1. the reaction HCOOH* → COOH* + H* on Mo(321) precovered with 3.0 (CH3)3CN per nm², 1.67 nm² cell: r²SCAN+rVV10//rev-vdW-DF2 (remark: the same calculation in rev-vdW-DF2 missed its lab check on clean surfaces' barriers; the layer has a lower arrangement that the search missed; counts from the reactant's rearranged layer; the search may have missed a lower arrangement of the layer; any barrier to entering the layer is left out) E_a,app (from the gas-phase reactant) -1.59 eV
2. reaction Ni(CH2CHCH2)(Cp)* → Ni(Cp)* + CH2CHCH2* on Si-terminated NiSi2(111) precovered with 5.2 I per nm², 1.15 nm² cell: RPBE//rev-vdW-DF2 (remark: any barrier to entering the layer is left out) E_a,app (from the gas-phase reactant) 1.11 eV
3. reaction Ru(EtCp)(dmpd)* → Ru(CH3C(CH)CHC(CH2)CH3)(EtCp)* + H* on Ru(10-15) precovered with 11.8 H per nm², 1.69 nm² cell, dmpd: 2,4-dimethylpentadienyl: RPBE//rev-vdW-DF2 E_a,app (from the gas-phase reactant) 0.30 eV, change in transition-state energy from the clean surface, with both energies relative to the gas 1.46 eV
4. dissociation of adsorbed RhCl(CO)2 to adsorbed RhCl(CO) and CO on the Rh(211) surface with NH preadsorbed at a coverage of 7.5 nm⁻², 1.07 nm² cell: r²SCAN+rVV10//rev-vdW-DF2 (remark: the same calculation in rev-vdW-DF2 missed its lab check on clean surfaces' barriers; the layer rearranges into a higher form than its reference, and a lower one may exist; the slab's lower magnetic state isn't used) E_a,app (from the gas-phase reactant) -3.51 eV, change in transition-state energy from the clean surface, with both energies relative to the gas 1.37 eV
5. reaction C2H2* → 2 CH* on Al-terminated θ-CuAl2(001) precovered with 5.5 N per nm², 1.46 nm² cell: optB88-vdW//rev-vdW-DF2 (remark: the same calculation in rev-vdW-DF2 missed its lab check on clean surfaces' barriers; the barrier may be too high, as the path starts above the reactants' lowest state; the surface itself rearranges; the layer rearranges into a higher form than its reference, and a lower one may exist; any barrier to entering the layer is left out) E_a,app (from the gas-phase reactant) -1.27 eV
6. the reaction SiH3Cl* → SiH2Cl* + H* on Si-terminated PtSi(011) (axes b < a < c) precovered with 17.7 Pt per nm², 1.58 nm² cell: optB88-vdW//rev-vdW-DF2 (remark: the same calculation in rev-vdW-DF2 missed its lab check on clean surfaces' barriers; the path may rise further; only an estimate, as no saddle converged; further bonds break past the saddle; the top lies below the separated reactants or products) E_a,app (from the gas-phase reactant) -0.66 eV
7. dissociation of adsorbed HCOOH into adsorbed COOH and H on Ir(111) at an EtCp precoverage of 1.9 nm⁻², 1.61 nm² cell: RPBE//rev-vdW-DF2 (remark: any barrier to entering the layer is left out) E_a,app (from the gas-phase reactant) 0.98 eV
8. decomposition of SiH3N(CH3)2* to N(CH3)2* + SiH3* on PF3-covered Ni/Si-terminated NiSi(111) at 2.6 PF3/nm², 1.16 nm² cell: RPBE//rev-vdW-DF2 (remark: the saddle has no imaginary mode on a rigid slab; the layer rearranges into a higher form than its reference, and a lower one may exist) E_a,app (from the gas-phase reactant) 0.49 eV
9. H loss from SiH3N(CH3)2* to give SiH2N(CH3)2* and H* on the Si-terminated (112) facet of tetragonal-phase MoSi2 already carrying 14.5 F adatoms per nm², 1.24 nm² cell: r²SCAN+rVV10//rev-vdW-DF2 (remark: the same calculation in rev-vdW-DF2 missed its lab check on clean surfaces' barriers; the layer has a lower arrangement that the search missed; the barrier may be too high, as the path starts above the reactants' lowest state; the surface itself rearranges; the layer rearranges into a higher form than its reference, and a lower one may exist; may include a further rebuilding of the surface) E_a,app (from the gas-phase reactant) 0.37 eV, change in transition-state energy from the clean surface, with both energies relative to the gas 1.27 eV
10. reaction Sc(N(CH3)2)3* → Sc(N(CH3)2)2* + N(CH3)2* on Al/Sc-terminated Al3Sc(111) precovered with 10.3 H per nm², 2.03 nm² cell: rev-vdW-DF2 (remark: this method missed its lab check on clean surfaces' barriers) E_a,app (from the gas-phase reactant) -1.17 eV, change in transition-state energy from the clean surface, with both energies relative to the gas 0.84 eV
11. elementary step NbCl5* → NbCl4* + Cl* on NbSi2(10-12) (Si termination) with CH3 pre-adsorbed at 6.5 per nm², 1.53 nm² cell: RPBE//rev-vdW-DF2 (remark: the surface itself rearranges; the layer rearranges into a higher form than its reference, and a lower one may exist; may include a further rebuilding of the surface; getting through the layer probably has a higher barrier) E_a,app (from the gas-phase reactant) 3.06 eV
12. dissociation of adsorbed Si2Cl6 into adsorbed SiCl2SiCl3 and Cl on the Br-covered, Si-terminated Mo3Si(110) surface (5.9 Br nm⁻²), 1.35 nm² cell: RPBE//rev-vdW-DF2 (remark: DFT didn't follow the whole path) E_a,app (from the gas-phase reactant) 2.63 eV